DFT results

According to RPBE, a supported Nb_3 cluster on θ-TaN(0001) terminated by a complete NH layer at the next N positions (lowest form found, unreacted with the surface) (remark: the same calculation in r2SCAN+rVV10 missed its lab check; rests on an intact structure that is metastable against reacting with the surface; an idealized termination) has a binding energy per atom against isolated adatoms (positive if bound) of -0.33 eV, an energy to detach one atom as an isolated adatom of -0.49 eV, an energy per atom relative to the bulk metal of 2.30 eV and a binding energy per atom against free atoms (positive if bound) of 4.08 eV.

According to rev-vdW-DF2, an adsorbed magnesium cluster of 5 atoms on single-layer MoTe2 (lowest form found, unreacted with the surface) (remark: the same calculation in r2SCAN+rVV10 missed its lab check) has a binding energy per atom against isolated adatoms (positive if bound) of 0.32 eV, an energy to detach one atom as an isolated adatom of 0.52 eV, an energy per atom relative to the bulk metal of 0.76 eV, a binding energy per atom against free atoms (positive if bound) of 0.61 eV and an energy to split into adsorbed clusters of 3 and 2 atoms of 0.60 eV.

According to DFT (PBEsol), Zn_3 cluster on the clean TiC(100) surface (lowest form found, unreacted with the surface) (remark: the same calculation in r2SCAN+rVV10 missed its lab check) has a binding energy per atom against isolated adatoms (positive if bound) of 0.69 eV, an energy to detach one atom as an isolated adatom of 1.08 eV, an energy per atom relative to the bulk metal of 0.51 eV and a binding energy per atom against free atoms (positive if bound) of 1.07 eV.

At the rev-vdW-DF2 level, a 3-atom tungsten cluster on the bare (0001) face of β-Si3N4 (lowest form found, unreacted with the surface) (remark: the same calculation in r2SCAN+rVV10 missed its lab check; the intact adatom is only metastable; the surface is metastable, as it has a lower form) shows a binding energy per atom against isolated adatoms (positive if bound) of 0.24 eV.

At the RPBE level, 3-atom In cluster on the Ag(111) surface (lowest form found, unreacted with the surface) (remark: the same calculation in r2SCAN+rVV10 missed its lab check) shows a binding energy per atom against isolated adatoms (positive if bound) of 0.14 eV, an energy to detach one atom as an isolated adatom of 0.29 eV and a binding energy per atom against free atoms (positive if bound) of 1.85 eV.

According to r²SCAN+rVV10, a 4-atom Zn cluster on H-terminated Ru(0001), H in fcc sites at full monolayer coverage (lowest form found, unreacted with the surface) (remark: this method missed its lab check; a larger cell may hold a lower, longer shape) has a binding energy per atom against isolated adatoms (positive if bound) of 0.51 eV, an energy to detach one atom as an isolated adatom of 0.60 eV, an energy per atom relative to the bulk metal of 0.47 eV, a binding energy per atom against free atoms (positive if bound) of 1.21 eV and an energy to split into adsorbed clusters of 2 and 2 atoms of 0.65 eV.

According to r²SCAN+rVV10, 2-atom Nb cluster on H-covered Si(100)-(2×1), each dimer atom bearing one H (lowest form found, including any reaction with the surface) (remark: this method missed its lab check; an atom lies within the surface; the lowest form lies wholly beneath the top layer; it reacts with the surface, and a lower structure may well be missing) has a binding energy per atom against isolated adatoms (positive if bound) of 0.62 eV, an energy per atom relative to the bulk metal of 2.06 eV and a binding energy per atom against free atoms (positive if bound) of 4.70 eV.